First-principles data

We ran DFT (PBEsol) on the In impurity on the (111) surface of Co (Fm-3m) (unreconstructed stepped (332) surface, 11.3 Å wide terraces, close-packed B steps with triangular microfacets, one first-layer Co at the step bottom replaced by In every 7.3 Å along the step) (remark: converged only to about 0.04 eV) and found that its ΔΦ relative to the clean surface is 0.01 eV.

When W on Ge's site in rutile GeO2 (P42/mnm) (net spin 0 μB at charge +2 and 1 μB at charge +1) is calculated with r2SCAN meta-GGA (remark: such values missed their lab check), the emission FWHM at 0 K for electron capture in charge state +2 is 0.56 eV.